1. TiNb5Mo4Co2 [#107]: HSE cell volume per atom 15.6 Å³/atom